DFT results

formula & symmetry & case & theory & remark & result \\
\hline
surface reaction AlH(CH$_3$)$_2$(ads) → AlH(CH$_3$)(ads) + CH$_3$(ads) on Al/Rh-terminated RhAl(110) with preadsorbed Rh at a coverage of 15.8 nm⁻² & - & slab area 1.01 × 10⁻¹⁴ cm² per cell & optB88-vdW//rev-vdW-DF2 & the same calculation in rev-vdW-DF2 missed its lab check on clean surfaces' barriers; a bond is so stretched that an adsorbate may be little more than its pieces; a pose with a barely broken bond is lower; an adsorbed state may be short-lived; the barrier may be far too high, as the top wasn't joined to the reactant; no saddle, as the path falls straight to the products & E$_{max}$(proposed path) − E(separately adsorbed products) 0.61 eV \\
InGaZnO4 & P2/m & Al on Zn's site next to Li on Zn's site, Ga and Zn ordered in rows, charge +1, spin 1/2, about C1 symmetry, nucleus: O with 1 Ga at 1.92 Å, 1 Li at 2.01 Å and 1 Zn at 2.04 Å, with the most spin & r²SCAN on HSE06 geometries & in a test radical the isotropic part was over 25% off the all-electron value & a$_{iso}$(¹⁷O) -90.8 MHz; ¹⁷O anisotropic hfi parameter (A∥ − a)/2 -111 MHz \\
wet-etch step in which aqueous F⁻ breaks the Si-Cl bond of Si(SiH$_3$)$_3$-Cl (a model cluster for silicon previously etched with a halogen) & - & plus 3 explicit H2O, etchant conc. 1 M, proceeding associatively & ωB97M-V/SMD//B3LYP-D4 & this method missed its lab check; rough, as its top isn't a saddle & ΔG‡ component at 25 °C from the electronic energy in vacuum -83.7 kJ mol⁻¹; continuum solvation term of the activation Gibbs energy ΔG‡ at 25 °C 49.0 kJ mol⁻¹; ZPE part of the Gibbs barrier (25 °C) 9.5 kJ mol⁻¹; ΔH$_{therm}$ contribution to ΔG‡(25 °C) 0.7 kJ mol⁻¹; activation entropy term −TΔS‡ at 25 °C 54.0 kJ mol⁻¹ \\
wurtzite ZnO doped with 25% Ca on the cation sites & - & (0001) film with ε$_{xx}$ = ε$_{yy}$ = -1% in the film plane, one Zn$_{36}$Ca$_{12}$O$_{48}$ SQS supercell, all dipoles reversed together via the layered hexagonal structure & DFT-r2SCAN & not checked against measurements & reaction energy of polarization switching, E$_{final}$ − E$_{initial}$, without dopant rearrangement 5.5 meV per formula unit; ½ΔP on switching, c-axis component 75.6 μC cm⁻² \\
bare In$_{0.5}$Ga$_{0.5}$As(110) surface & - & surface Ga atom (bonded to 3 As, and to O of the adsorbate; 0.6 Å below the adsorbate-free surface's top heavy atom) beside intact adsorbed H2O, adsorbed at an areal density of 0.69/nm² & r²SCAN ΔSCF on r²SCAN+rVV10 geometries & its lab check passed, but had no case like this; the alloy is an ordered stand-in & Ga 2p3/2 BE shift from the substrate signal 0.17 eV; Ga 2p3/2 initial-state shift vs. the substrate line -0.15 eV; final-state contribution to the Ga 2p3/2 core-level shift relative to the substrate peak 0.32 eV \\
amorphous Ga-Zn oxide (Ga:Zn = 1:1) & - & O atom (bonded to 3 Ga at 1.89 to 1.92 Å), defect-free, quenched sample 3 & DFT-r2SCAN & such values missed their lab check; a learned potential made the glass & nuclear quadrupole coupling constant C_Q of ¹⁷O 5.83 MHz; asymmetry η$_Q$ of the quadrupole coupling tensor 0.30 \\
pristine W(110) & - & Si atom (in SiH2; bonded to 2 H, and to 3 W of the surface) of reacted SiH3Cl (split into SiH3 (on W) and Cl (on W)), adsorbed at an areal density of 0.88/nm² & RPBE ΔSCF on r²SCAN+rVV10 geometries & not checked against measurements; other products may be lower & vacuum-referenced Si 2p3/2 BE shift (adsorbate-free substrate's work function added) from the gas-phase SiH$_3$Cl value for Si with bonds to 3 H and Cl -3.46 eV \\
cobalt disilicide & #225 & substitutional yttrium on the silicon site ($\mathrm{Y_{Si}}$), rich limits from the elemental reference phases or the onset of spontaneous vacancy formation, neglecting secondary compound phases & DFT-r2SCAN & not checked against measurements & defect formation energy of dissolved Y, Co-rich chemical potentials, bulk Y reference 1.62 eV; defect formation energy of dissolved Y, Si-rich chemical potentials, bulk Y reference 2.24 eV \\
bare Ir(111) & - & ordered monolayer of the thiol C11H22S (R-SH → RS* + ½ H2, R = undec-10-enyl) & r²SCAN+rVV10 on rev-vdW-DF2 geometries & this kind of calculation missed its lab check & molecular areal density of lowest energy per molecule (candidates 3.93, 4.49 and 5.24) 3.93 molecules/nm² \\
monoclinic hafnia & #14 & substitutional nitrogen on the oxygen site adjacent to substitutional titanium on the hafnium site ($\mathrm{N_{O}}$–$\mathrm{Ti_{Hf}}$), charge 0, spin 1/2, on the O site with 3 Hf at a mean 2.08 Å, about C1 symmetry, nucleus: Hf with 6 O at 2.04 to 2.24 Å and 1 N at 2.16 Å, 2.16 Å from the atom with the most spin & DFT-HSE06 & hardly checked against measurements for such a metal; this charge is never the stable one; the isotropic part lacks core polarization & ¹⁷⁷Hf principal hyperfine coupling constant (smallest in magnitude) -15.9 MHz; principal component of A(¹⁷⁷Hf) with the second-largest magnitude -19.2 MHz; largest-magnitude principal value of the ¹⁷⁷Hf hyperfine tensor -20.2 MHz \\
Ge(100) (2×1) dimer surface, one SH and one H per dimer, SH on the same-side atom of successive dimers & - & reaction S-H* + InMe3 → S-InMe2* + CH4 (first ligand exchange), slab model with a 1.28 nm² lateral cell & transition-state theory on r²SCAN+rVV10 & this method missed its lab check on barriers & log10 of the reaction rate per free site in s⁻¹ from the gas at 1 Torr and 100 °C 1.1; log10 of the reaction rate per free site in s⁻¹ from the gas at 1 Torr and 200 °C 0.7; log10 of the reaction rate per free site in s⁻¹ from the gas at 1 Torr and 300 °C 0.5; log10 of the reaction rate per free site in s⁻¹ from the gas at 1 Torr and 400 °C 0.4; log10 of the surface reaction rate constant in s⁻¹, starting from the adsorbed state, at 100 °C 5.3; log10 of the surface reaction rate constant in s⁻¹, starting from the adsorbed state, at 200 °C 6.8 \\
hydroxylated anatase TiO$_2$(001) surface (4.7 terminal OH/nm²) & - & Xe atom (no bond to the surface) of reacted XeF2 (split into Xe (with no bond to the surface) and 2 × F (on Ti)), adsorbed at an areal density of 0.78/nm² & PBEsol ΔSCF on r²SCAN+rVV10 geometries & not checked against measurements; the real surface's full reconstruction is left out; other products may be lower & xenon 3d5/2 core-electron binding energy shift (ΔCEBE) from Xe bonded to 2 F in gaseous XeF$_2$ -4.41 eV \\
H2 adsorbed on Mo(110) precovered with 1.7 PhMe per nm² & - & 1.75 nm² cell & optB88-vdW//rev-vdW-DF2 & the same calculation in rev-vdW-DF2 missed its lab check on clean surfaces; the search may have missed a lower arrangement of the layer & adsorption energy, with more negative values meaning stronger binding -0.30 eV \\
freestanding (100)-oriented rutile SnO$_2$ (P42/mnm) film 6 cation layers thick & - & 1 added O per 30 Å² on each face, bound as peroxide, 2×1 supercell & PBEsol on r²SCAN+rVV10 geometries & not checked against measurements & γ$_{surf}$ (mean of both faces, relative to the crystal and free O2 at 0 K) 1.84 J/m2; ΔE vs. bulk rutile (P42/mnm) + free O$_2$ at 0 K 582.6 meV per cation; adsorption energy per O atom as peroxide, relative to the bare film and O$_2$ (negative if favorable) 1.092 eV; magnitude of the vacuum-level step across the film 0.02 eV \\
ordered Sc$_{0.125}$Al$_{0.875}$N & #8 & lithium interstitial ($\mathrm{Li_{i}}$), ordered phase of the alloy & DFT-HSE06 & a lower state may be missing; this method missed its lab check on levels & emission bandwidth at 300 K for hole capture by a center of charge 0 0.70 eV \\
SiO2 on Si(001) under 1.5% biaxial compression & - & O atom (bonded to 2 Si at 1.61 to 1.63 Å with an angle of 140°; 1.6 Å from the defect's centre; 2.9 Å into the amorphous SiO2 from the interface) at a Si dangling bond (backed by three O) (charge 0; spin moment 1 μB; 3.3 Å into the amorphous SiO2 from the interface) in a stack & HSE06 ΔSCF & atoms' shifts narrowly missed their lab check; one small model of the interface; the mean of any spin-split line & O 1s core-electron binding energy shift (ΔCEBE), zeroed at the interior average of the amorphous SiO$_2$ film without the defect -0.39 eV \\